DFT results

orthorhombic HfTi$_{2}$CN$_{2}$ (space group No. 71), at a pressure of 16 GPa
functional: PBE
density of states within about 0.2 eV of the Fermi level: 0.315 states/eV per atom

Heusler InCu$_{2}$Lu
functional: PBEsol
density of states within about 0.2 eV of the Fermi level: 0.329 states/eV per atom
mean Fermi velocity: 7.258 10⁵ m/s

TiTa2Nb2Ru5 (space group P4/mmm), -1.5% biaxial strain in the (001) plane
functional: PBE
density of states within about 0.2 eV of the Fermi level: 0.881 states/eV per atom
energy relative to the unstrained cell: 8.283 meV/atom
mean in-plane stress, positive in tension: -5.435 GPa

tetragonal ZrNbSr$_{2}$O$_{6}$ (space group No. 123), at a pressure of 2 GPa
functional: PBEsol
density of states within about 0.2 eV of the Fermi level: 0.208 states/eV per atom

AlTiO3 (space group Pm-3m), pressure: 4 GPa
functional: PBEsol
density of states within about 0.2 eV of the Fermi level: 0.251 states/eV per atom

Ru3Pt (space group Imm2)
functional: PW91
density of states within about 0.2 eV of the Fermi level: 1.068 states/eV per atom
mean Fermi velocity: 3.962 10⁵ m/s

rhombohedral GaAg$_{2}$Ba (space group No. 166), biaxially strained by +1.5% in the (0001) plane
functional: LDA
density of states within about 0.2 eV of the Fermi level: 0.565 states/eV per atom

Hf2Pd (space group I4/mmm)
functional: PBEsol
density of states within about 0.2 eV of the Fermi level: 0.651 states/eV per atom

GaVC2 (space group P3m1), +3% uniaxial strain along [0001]
functional: r²SCAN
remark: doubtful: it relaxed to a cell whose proportions differ from the given one's by over 8%
density of states within about 0.2 eV of the Fermi level: 0.243 states/eV per atom
energy relative to the unstrained cell: 3.479 meV/atom
uniaxial stress, positive in tension: 3.200 GPa

tetragonal Ni$_{6}$SbTe$_{2}$ (space group No. 107), +1.12% [001]/[100] shear strain
functional: PBE
density of states within about 0.2 eV of the Fermi level: 0.711 states/eV per atom

hexagonal WCrN$_{2}$ (space group No. 187), biaxially strained by -1% in the (0001) plane
functional: LDA
density of states within about 0.2 eV of the Fermi level: 0.769 states/eV per atom
mean Fermi velocity: 3.550 10⁵ m/s
largest spin moment on one atom: 0.000 μB

hexagonal PbCaH$_{4}$ (space group No. 187)
functional: WC
density of states within about 0.2 eV of the Fermi level: 0.058 states/eV per atom